Calculated properties

HSE06 on r²SCAN+rVV10 geometries gives Sc in place of Al paired with Sc in place of Al at the 180° domain wall on (10-10) in wurtzite AlN (the zigzag inversion boundary IDB*, charge 0, defect at (0.333, 0.667, 0) and (-0.333, 0.333, -0.5) of the non-polar parent's cell, one defect per 93 Å² of wall, wall moving held flat) (remark: not checked against measurements) an Ea for domain-wall motion past the defect (overall, easy direction) of 3.229 eV, an overall energy barrier for the domain wall to pass the defect, harder direction of 3.268 eV and an activation energy for motion of an equal area of pristine domain wall of 3.071 eV.
optB88-vdW//rev-vdW-DF2 predicts that H2 on Si-terminated RhSi(011) in the MnP structure, indexed with b < a < c (remark: the same calculation in rev-vdW-DF2 missed its lab check) has an Ead (negative = bound) of -0.07 eV.
scalar-relativistic CCSD(T) predicts that a free pair of neutral calcium and bromine atoms (zero of energy at infinitely separated atoms, lowest electronic state obtained) (remark: not checked against measurements) has an interatomic potential energy U(r) at r = 0.4 Å of 2492.2 eV, an interatomic potential energy U(r) at r = 0.45 Å of 1768.7 eV, an interatomic potential energy U(r) at r = 0.5 Å of 1275.2 eV, an interatomic potential energy U(r) at r = 0.6 Å of 721.9 eV, an interatomic potential energy U(r) at r = 0.7 Å of 448.3 eV and an interatomic potential energy U(r) at r = 0.8 Å of 293.3 eV.
LAK on r²SCAN geometries predicts that a Zn atom (bonded to 5 O; 3.41 Å from the defect) at an O vacancy (charge 0; the missing O was bonded to 2 In and 2 Zn; nearest metals Zn at 1.7 Å, In at 2.2 Å, In at 2.6 Å, Zn at 3.0 Å and Ga at 3.1 Å) in amorphous multicomponent oxide with In, Ga and Zn cations in a mole ratio of 1:1:2 (remark: such values missed their lab check; a learned potential made the glass) has a ⁶⁷Zn quadrupolar coupling constant C_Q of 30.2 MHz.
LAK + Boltzmann transport predicts that bcc W(100) surface with one H adatom per surface cell (surface unit cell of area 161 Å²) (remark: the same calculation in r2SCAN missed its lab check; the bare face reconstructs in this cell) has a 1 − p, with p the Fuchs specularity parameter (0 for specular reflection) of 0.472, a resistivity size-effect coefficient per surface, Δρ × t, thick-film limit of 10.83 μΩ cm nm, a diffuse scattering cross-section per defect, σ_diff of 17.8 Å² and an excess ρ·t over the clean surface for a normalized defect density of 1 nm⁻² of 4.07 μΩ cm nm.
PBE0-D3(BJ) on r²SCAN+rVV10 geometries gives the reaction Si-C + H2 → Si-H + H-C of one molecule with one Si-C bond in amorphous SiBCN with 8% H (modelled as Si28B24N54C8H10) (at one 1.9 Å bond picked as typical, with the attacked Si bonded to 3 N and 1 C, and the leaving C to 2 B and 2 Si at angles of 99°, 107° and 119° to the bond) (remark: barely checked against measurements; the glass is a bond-switching model; other bonds change too; this glass's gap and easiest reactions may be those of defects; probably about 0.2 eV too low, to judge by coupled cluster on molecules) a transition state energy ETS (referenced to the free gas and pristine glass) of 3.34 eV and an activation barrier ΔE‡ referenced to the molecule's most stable precursor state at the bond of 3.55 eV.
transition-state theory on rev-vdW-DF2//r²SCAN+rVV10 gives Mo(C6H6)2 adsorbed on a full inhibitor layer of acetylacetone (enol) (bound by Hacac + OH* → C5H7O2* + H2O; 3.6 per nm²) on amorphous Al2O3 with 7.2 OH per nm² (1.11 nm² cell) (remark: not checked against measurements; a structure isn't fully relaxed; one patch of a glass that a learned potential made; the slab has a lower form; with estimated vibrations) an Arrhenius activation energy for molecular desorption (250 °C) of 0.47 eV, a base-10 logarithm of the rate constant for desorption of the intact molecule in s⁻¹ at 150 °C of 10.8, a base-10 logarithm of the rate constant for desorption of the intact molecule in s⁻¹ at 250 °C of 11.9 and a base-10 logarithm of the rate constant for desorption of the intact molecule in s⁻¹ at 350 °C of 12.6.
LAK on r²SCAN geometries gives an O atom (bonded to 2 In and 1 Ga; 3.35 Å from the defect) at interstitial H (charge -1; as a hydroxyl; nearest metals Ga at 2.4 Å, Ga at 2.5 Å, In at 2.7 Å, Ga at 2.8 Å and In at 3.0 Å) in a-InGaO (In:Ga = 3:1) (remark: such values missed their lab check; a learned potential made the glass; it may ionize in a larger cell; metals trap two of the electrons, and in HSE06 such forms are almost never as stable as charge +1; includes a lasting rearrangement of the glass; the sign means little, as η is near 1) a ¹⁷O quadrupolar coupling constant C_Q of 4.16 MHz.
LAK on r²SCAN geometries gives an O atom (of a hydroxyl; neighbours Ga at 1.95 Å (which has 5 O), In at 2.14 Å (6 O); H at 0.982 Å; 0.98 Å from the defect) at interstitial H (charge +1; as a hydroxyl; nearest metals Ga at 2.3 Å, Ga at 2.7 Å, In at 2.8 Å, Zn at 2.9 Å and In at 3.0 Å) in amorphous InGaZnO4 (cooled at 3 K/ps) (remark: such values missed their lab check; a learned potential made the glass; includes a lasting rearrangement of the glass; the sign means little, as η is near 1) a ¹⁷O quadrupolar coupling constant C_Q of -5.77 MHz and an EFG tensor asymmetry of 0.90.
PBEsol + a wind-force scattering model predicts that the exchange of a solute Zr atom with a neighboring Ta vacancy in Ta [Im-3m] (d = 2.86 Å, Δ(x, y, z) = (0.5, 0.5, 0.5) in fractional coordinates) (remark: the same calculation in r2SCAN missed its lab check; its sign is often wrong in transition metals) has a wind effective valence times resistivity, K, with the current parallel to the atomic jump (negative sign for a wind force along the electron flow) of 94 micro-ohm cm.
RPBE predicts that S substituting for Si at the coincidence interface of C54 TiSi2(001) with bcc Ta(110) (1 solute atom per 1.18 nm², 6:15 surface cell match, 10.7° rotation, Ta strained by 1.6% and 0.2%, a < b < c setting) (remark: not checked against measurements; an idealized interface, with no sites tried inside the Ta) has a min E_seg vs. substitutional solute in bulk TiSi2 (E_seg < 0: segregation favored) of -0.75 eV.
DFT-r2SCAN predicts that a complex of an interstitial F atom and Al at a substitutional site (F_{i}–Al_{Ge}) in alpha-Ge (0 charge state, lattice parameters fixed at experimental values) has a Bader charge on a single Ge atom at 4.3 Å from the defect centre of 0.01 e and a q_Bader(Ge) averaged over 4 atoms 4.4 Å from the defect center of 0.00 e.